1. clean (110) facet of W, reaction HfCl4 → HfCl3* + Cl* at a full inhibitor layer of 1,3-dimethylimidazol-2-ylidene (bound by IMe → C5H7N2* + ½ H2; 3.4 per nm²), 1.48 nm² cell: rev-vdW-DF2//r2SCAN+rVV10 (remark: not checked against measurements; the inhibitors move aside, over an unknown barrier) reaction energy before product desorption, relative to the separated reactants -0.23 eV
2. reaction Ru(Me-amd)2* + O* → Ru(CH3NC(CH3)NCH2)(Me-amd)* + OH* on Ru(10-11), Me-amd: N,N'-dimethylacetamidinate: optB88-vdW//rev-vdW-DF2 (remark: this method puts whole depositions too far uphill) ΔE_r (each adsorbed species calculated separately) 0.31 eV
3. dissociation of adsorbed BHOC(CH3)(CHC(CH3)(O)) into adsorbed BOC(CH3)(CHC(CH3)(O)) and an adsorbed H atom on the (111) surface of Rh: r2SCAN+rVV10//rev-vdW-DF2 (remark: not checked against measurements; the slab's lower magnetic state isn't used) ΔE_r (each adsorbed species calculated separately) -0.29 eV
4. amorphous SiO2 with 4.1 OH per nm², reaction [CH3O3S]* + MoCl5 → Cl* + [CH3O3S]MoCl4 at a full inhibitor layer of methanesulfonic acid (bound by MeSO3H + OH* → CH3SO3* + H2O; 3.4 per nm²), 1.45 nm² cell: r2SCAN+rVV10 (remark: not checked against measurements; one patch of a glass that a learned potential made; the slab has a lower form) reaction energy before product desorption, relative to the separated reactants -0.49 eV, ΔE, separated reactants → separated products 0.29 eV
5. bare Mo(110), reaction Hf(NMe2)4 → Hf(NMe2)3* + NMe2* (Hf(NMe2)4 = tetrakis(dimethylamido)hafnium) at a full inhibitor layer of acetylacetone (enol) (bound by Hacac → C5H7O2* + ½ H2; 3.3 per nm²), less one molecule per cell,, 1.54 nm² cell: rev-vdW-DF2//r2SCAN+rVV10 (remark: not checked against measurements) reaction energy before product desorption, relative to the separated reactants -0.58 eV
6. amorphous InGaZnO4 film surface with an areal OH density of 6.9/nm², reaction HfCl4 → HfCl3* + Cl*, 1.16 nm² cell: rev-vdW-DF2//r2SCAN+rVV10 (remark: not checked against measurements; one patch of a glass that a learned potential made; other bonds change too; the slab has a lower form) reaction energy before product desorption, relative to the separated reactants, with the surface annealed -2.74 eV
7. amorphous porous organosilicate (SiCOH) with a 2:3 molar ratio of methyl groups to silicon (Si27C18O45H54 structural model), reaction Si-CH3 + H2O → Si-OH + CH4 of one molecule with one Si-CH3 bond, at one 1.84 Å bond picked as typical, with the attacked Si bonded to 3 O and 1 C, and the leaving C to 3 H and 1 Si at angles of 110°, 111° and 111° to the bond: rev-vdW-DF2 on r2SCAN+rVV10 geometries (remark: the same calculation in r2SCAN+rVV10 missed its lab check on reaction energies; the glass is a bond-switching model) energy change on reaction (starting from the free gas and the empty glass, by-product lost to the gas phase, negative if energetically favoured) -1.02 eV
8. elementary step CCCCC* → CCCC* + C* on NiAl(110) with mixed Al/Ni termination: optB88-vdW//rev-vdW-DF2 (remark: not checked against measurements) ΔE_r (each adsorbed species calculated separately) 0.36 eV
9. a-Si3N4 with 4.3 NH2/nm² and 4.3 NH/nm², reaction [C2H3O2]* + Hf(NEtMe)4 → NEtMe* + [C2H3O2]Hf(NEtMe)3 (Hf(NEtMe)4 = tetrakis(ethylmethylamido)hafnium) at a full inhibitor layer of acetic acid (bound by AcOH + NH2* → C2H3O2* + NH3; 4.3 per nm²), less one molecule per cell,, 1.16 nm² cell: r2SCAN+rVV10 (remark: not checked against measurements; its edge-sharing tetrahedra may be unusually reactive; one patch of a glass that a learned potential made; the slab has a lower form) reaction energy before product desorption, relative to the separated reactants -1.67 eV, ΔE, separated reactants → separated products -0.74 eV
10. amorphous HfO2 film surface with an areal OH density of 6.7/nm², reaction C5H13O2Si* + H2 → C5H14O2Si + H* at a full inhibitor layer of trimethoxy(propyl)silane (bound by Si(nPr)(OMe)3 + H* → SiC5H13O2* + CH4O; 2.5 per nm²), 1.19 nm² cell: optB88-vdW//r2SCAN+rVV10 (remark: r2SCAN+rVV10 missed its lab check on layers' densities and losses; one patch of a glass that a learned potential made; the reference surface relaxed to a lower form) reaction energy before product desorption, relative to the separated reactants 1.74 eV, ΔE, separated reactants → separated products 2.44 eV, energy required to desorb the gaseous product 0.70 eV
11. elementary step SiH3SiHSiH3* + * → SiH3SiH* + SiH3* on Si-terminated CoSi2(111): optB88-vdW//rev-vdW-DF2 (remark: not checked against measurements; a bond is so stretched that an adsorbate may be little more than its pieces) ΔE_r (each adsorbed species calculated separately) -0.37 eV
12. H-covered Si(111), reaction H(g) + H* → H2(g) (abstraction by a radical) at a surface Si atom, 1.15 nm² cell: rev-vdW-DF2//r2SCAN+rVV10 (remark: not checked against measurements) energy of reaction between isolated reactants and isolated products -1.28 eV, product-complex energy relative to the separated reactants (products adsorbed, not yet desorbed) -1.33 eV, energy of desorption of the gaseous product 0.04 eV
13. dissociation of adsorbed SiF3N(CH3)2 into adsorbed SiF2N(CH3)2 and an adsorbed F atom on Si-terminated PtSi(011) (axes b < a < c): RPBE//rev-vdW-DF2 (remark: not checked against measurements) ΔE_r (each adsorbed species calculated separately) -1.10 eV
14. I atom transfer from adsorbed AlH3I to the Al-terminated θ-CuAl2(001) surface, leaving AlH3*: RPBE//rev-vdW-DF2 (remark: this method puts whole depositions too far uphill) ΔE_r (each adsorbed species calculated separately) 0.11 eV
15. elementary step *SiCl2N(C(CH3)(NCH(CH3)2))(CH(CH3)2) → *SiClN(C(CH3)(NCH(CH3)2))(CH(CH3)2) + *Cl on the Ni/Si termination of NiSi(111): r2SCAN+rVV10//rev-vdW-DF2 (remark: not checked against measurements; the surface itself rearranges) ΔE_r (each adsorbed species calculated separately) -0.86 eV